Simulation summary

At the PET-OMat-S (machine-learned potential) level, Al10 Cu1 Ta1 (R3̄, no. 148) shows a softest optical mode frequency at q = 0 (negative if unstable) of 60.23 1/cm.
At the GGA-PBE level, ordered Mg₀.₇₅Zn₀.₂₅O (Cmmm, no. 65) shows a softest optical mode frequency at q = 0 (negative if unstable) of 142.8 1/cm and an average electronic part of the relative permittivity of 3.682.
According to PET-OMAD-S (machine-learned potential), B1 Cu2 K1 N2 (I4/mmm, no. 139) has a softest optical mode frequency at q = 0 (negative if unstable) of -107.4 1/cm.
According to GGA-PBEsol, ScGaSb2 (P3m1) (on the lattice of AlGaSb2) has a softest optical mode frequency at q = 0 (negative if unstable) of -28.33 1/cm.
According to GGA-PBE, ordered Cd₀.₅Hg₀.₅Se (P3m1, no. 156) has a softest optical mode frequency at q = 0 (negative if unstable) of 27.83 1/cm.
According to SevenNet-0 (machine-learned potential), Au1 Ni2 Pt1 Si4 (Pm, no. 6) has a softest optical mode frequency at q = 0 (negative if unstable) of 44.03 1/cm.
According to GGA-PBEsol, a free-standing 2D crystal of germanium selenide (GeSe) has a softest optical mode frequency at q = 0 (negative if unstable) of 71.31 1/cm.
At the SevenNet-l3i5 (machine-learned potential) level, ordered AlAs₀.₅Sb₀.₅ (R3m, no. 160) shows a softest optical mode frequency at q = 0 (negative if unstable) of 62.54 1/cm.
At the CHGNet 0.3.0 (machine-learned potential) level, β-TaNO (P2₁/c, no. 14) (under uniaxial strain of -1.2% in the [001] direction) shows a softest optical mode frequency at q = 0 (negative if unstable) of 95.50 1/cm.
At the GGA-PBE level, calcium hydride chloride (CaHCl) (P4/nmm, no. 129) shows a softest optical mode frequency at q = 0 (negative if unstable) of 105.8 1/cm, an average electronic part of the relative permittivity of 3.465 and a directionally averaged long-wavelength refractive index of 1.861.
At the PET-OMAD-S (machine-learned potential) level, hcp hafnium shows a softest optical mode frequency at q = 0 (negative if unstable) of 76.24 1/cm.
According to GGA-PBE, Al1 As1 Ga1 Sb1 (P3m1, no. 156) (under uniaxial strain of +0.8% in the [0001] direction) has a softest optical mode frequency at q = 0 (negative if unstable) of 51.20 1/cm.
At the GGA-PBE level, AgAlMo2O8 (P2) shows a softest optical mode frequency at q = 0 (negative if unstable) of -44.78 1/cm.
At the SevenNet-0 (machine-learned potential) level, HfZrN2 (P4/mmm) shows a softest optical mode frequency at q = 0 (negative if unstable) of -40.26 1/cm.
According to PET-MAD-S 1.6 (machine-learned potential), NbW4MoC6 (P-6m2) has a softest optical mode frequency at q = 0 (negative if unstable) of 64.15 1/cm.
According to GGA-PBEsol, CuPt-ordered Ga₀.₅Al₀.₅As has a softest optical mode frequency at q = 0 (negative if unstable) of 62.76 1/cm.